Calculated properties

r2SCAN predicts that CdHgSe2 (P3m1) (+1% biaxial strain in the (0001) plane) has an ε_⊥ (normal to the (0001) plane) of -0.887 %.
PBEsol predicts that AlGaPAs (Pmc21, #26) has an effective mass of electrons of 0.23 m0.
MS2 gives GaAlPSb (P3m1, #156) (+1.12% shear strain between [1-100] and [0001]) an E_strain of 0.298 meV per atom and a shearing stress of 0.346 GPa.
PET-MAD-S 1.6 (machine-learned potential) predicts that Al3NPAs (Imm2, #44) has a Hill-averaged shear modulus G_H of 60.04 GPa, a Young's modulus (Voigt–Reuss–Hill average) of 150.4 GPa, an isotropic Poisson ratio (VRH) of 0.252, an estimated Vickers hardness (empirical correlation) of 9.066 GPa, an isotropic aggregate V_P of 7.482 km s⁻¹ and an isotropic aggregate V_S of 4.306 km s⁻¹.
PBE+D3 gives TlAlPAs (P3m1, #156) a V/N of 25 Å^3/atom.
r2SCAN gives mercury(I) fluoride (I4/mmm, #139) a calculated band gap of 1.5 eV.
SevenNet-0 (machine-learned potential) gives ScNbFe4 (F-43m) (remark: without LO-TO splitting) a highest optical phonon frequency at Γ of 329 cm^-1.
AM05 predicts that Pt5Ni3Ge2Si6 (Pm) (+2.25% uniaxial strain along [100]) has a N(E) within ~0.4 eV of E_F of 0.311 states/eV per atom.
PBEsol predicts that WMoGeSi3 (P4mm, #99) has a ΔH_f of -0.4 eV atom⁻¹.
vdW-DF predicts that CuAu-ordered GaAlN2 (-1% biaxial strain in the (001) plane) (remark: without LO-TO splitting) has a highest optical phonon frequency at Γ of 674 cm^-1.
LDA gives Al2BN3 (P63mc) (remark: doubtful: it includes the strain energy of another functional's geometry) a ΔH_f of -1.4 eV atom⁻¹.
PBEsol gives TlCuI3 (P63/mmc, #194) a ΔH_f of -0.4 eV atom⁻¹.
PBE predicts that Cs4WTeO6 (P3, #143) (+4.5% shear strain between [1-100] and [11-20]) has a calculated band gap of 2.2 eV.
rigid-ion Morse (force field) predicts that cubic BaZrO3 (Pm-3m) (+0.75% shear strain between [001] and [110]) has an E_strain of 0.215 meV per atom and a shearing stress of 0.621 GPa.
PBE predicts that NaLaRu2O6 (I-42m) (+1.6% biaxial strain in the (001) plane, other dimensions held) has a total magnetic moment per atom of 0.4 μ_B/atom.
PBE+D3(BJ) predicts that Mo2Re2S5Se3 (Pm, #6) (+1.6% uniaxial strain along [010]) (remark: doubtful) has a N(E) within ~0.4 eV of E_F of 0.457 states/eV per atom.